Hf$_4$Nb$_4$AlIn [Cmmm, orthorhombic]
functional: PET-OMat-S (machine-learned potential)
G$_{Hill}$: 45.83 GPa
E$_{Hill}$: 122.0 GPa
Poisson's ratio (Voigt–Reuss–Hill average): 0.332
isotropic aggregate V$_P$: 4.219 km s⁻¹
polycrystalline transverse sound velocity: 2.118 km s⁻¹
Debye characteristic temperature from elastic data: 260.8 K

In$_2$Ga$_2$PSbN$_2$ [Pm, monoclinic]
functional: PET-OMat-S (machine-learned potential)
G$_{Hill}$: 38.75 GPa
E$_{Hill}$: 99.13 GPa
maximum phonon frequency at Γ (simulation cell): 490.9 cm-1
Poisson's ratio (Voigt–Reuss–Hill average): 0.279
isotropic aggregate V$_P$: 4.679 km s⁻¹
polycrystalline transverse sound velocity: 2.590 km s⁻¹

Sc$_2$InAlN$_4$ [R3m, rhombohedral]
functional: PET-OMAD-S (machine-learned potential)
G$_{Hill}$: 124.6 GPa
E$_{Hill}$: 310.6 GPa
C$_{11}$: 386.3 GPa
C$_{12}$: 123.5 GPa
C$_{13}$: 99.73 GPa
C$_{33}$: 415.5 GPa

orthorhombic VIr
functional: PET-OMAD-S (machine-learned potential)
G$_{Hill}$: 116.6 GPa
E$_{Hill}$: 307.2 GPa
Poisson's ratio (Voigt–Reuss–Hill average): 0.317
isotropic aggregate V$_P$: 5.369 km s⁻¹
polycrystalline transverse sound velocity: 2.777 km s⁻¹
Debye characteristic temperature from elastic data: 390.1 K

YWN3 [P21/m]
functional: DFT-r2SCAN
G$_{Hill}$: 45.21 GPa
E$_{Hill}$: 118.0 GPa
Poisson's ratio (Voigt–Reuss–Hill average): 0.305
isotropic aggregate V$_P$: 4.908 km s⁻¹
polycrystalline transverse sound velocity: 2.602 km s⁻¹

LiMgHgBi [F-43m, cubic]
functional: DFT-PBEsol
G$_{Hill}$: 23.20 GPa
E$_{Hill}$: 59.02 GPa
C$_{11}$: 85.47 GPa
C$_{12}$: 22.01 GPa
C$_{44}$: 18.77 GPa
Poisson's ratio (Voigt–Reuss–Hill average): 0.272

K$_2$Na$_2$Mg$_3$ZnP$_4$ [Fmm2, orthorhombic]
functional: DFT-PBEsol
G$_{Hill}$: 19.71 GPa
E$_{Hill}$: 49.49 GPa
maximum phonon frequency at Γ (simulation cell): 352.8 cm-1
E$_{mix}$ (ref. KNaMg$_2$P$_2$ and KNaZn$_2$P$_2$, both P4mm): 1.567 meV/atom
Poisson's ratio (Voigt–Reuss–Hill average): 0.255
isotropic aggregate V$_P$: 5.000 km s⁻¹

LaRhP [P-6m2, hexagonal]
functional: PET-OMAD-S (machine-learned potential)
G$_{Hill}$: 23.43 GPa
E$_{Hill}$: 65.70 GPa
C$_{11}$: 169.1 GPa
C$_{12}$: 138.1 GPa
C$_{13}$: 89.86 GPa
C$_{33}$: 107.9 GPa

TaTe4 [P4/mcc]
functional: DFT-PBEsol
G$_{Hill}$: 21.25 GPa
E$_{Hill}$: 54.10 GPa
C$_{11}$: 88.19 GPa
C$_{12}$: 20.15 GPa
C$_{13}$: 12.17 GPa
C$_{33}$: 92.46 GPa

Mn$_8$B$_3$C [P422, tetragonal]
functional: PET-OMat-S (machine-learned potential)
G$_{Hill}$: 110.8 GPa
E$_{Hill}$: 287.7 GPa
maximum phonon frequency at Γ (simulation cell): 607.3 cm-1
Poisson's ratio (Voigt–Reuss–Hill average): 0.299
isotropic aggregate V$_P$: 7.106 km s⁻¹
polycrystalline transverse sound velocity: 3.806 km s⁻¹

ZrMo3CN [Imm2]
functional: SevenNet-0 (machine-learned potential)
G$_{Hill}$: 109.2 GPa
E$_{Hill}$: 286.4 GPa
Poisson's ratio (Voigt–Reuss–Hill average): 0.312
isotropic aggregate V$_P$: 6.889 km s⁻¹
polycrystalline transverse sound velocity: 3.604 km s⁻¹
Debye characteristic temperature from elastic data: 506.1 K

K2SBr6 [Fm-3m]
functional: DFT-PBEsol
G$_{Hill}$: 7.72 GPa
E$_{Hill}$: 19.94 GPa
C$_{11}$: 22.81 GPa
C$_{12}$: 12.44 GPa
C$_{44}$: 10.09 GPa

KNa$_2$Ag$_3$SbP [R3m, rhombohedral]
functional: DFT-PBEsol
G$_{Hill}$: 16.35 GPa
E$_{Hill}$: 41.75 GPa
C$_{11}$: 56.13 GPa
C$_{12}$: 20.56 GPa
C$_{13}$: 19.47 GPa

Mo$_2$Al [I4/mmm, tetragonal]
functional: EAM (force field)
remark: doubtful: it relaxed to a cell whose proportions differ from the given one's by over 8%
G$_{Hill}$: 67.41 GPa
E$_{Hill}$: 176.5 GPa
C$_{11}$: 252.3 GPa
C$_{12}$: 101.5 GPa
C$_{13}$: 115.1 GPa
C$_{33}$: 220.0 GPa

CuCdZn$_5$Se$_7$ [R3m, rhombohedral]
functional: PET-OMat-S (machine-learned potential)
G$_{Hill}$: 22.48 GPa
E$_{Hill}$: 59.20 GPa
C$_{11}$: 87.16 GPa
C$_{12}$: 38.69 GPa
C$_{13}$: 33.06 GPa
C$_{33}$: 101.5 GPa

NaCuGaBO$_4$ [I-4, tetragonal]
functional: MACE-MPA-0 (machine-learned potential)
G$_{Hill}$: 52.88 GPa
E$_{Hill}$: 137.7 GPa
C$_{11}$: 206.8 GPa
C$_{12}$: 76.49 GPa
C$_{13}$: 96.93 GPa
C$_{33}$: 119.6 GPa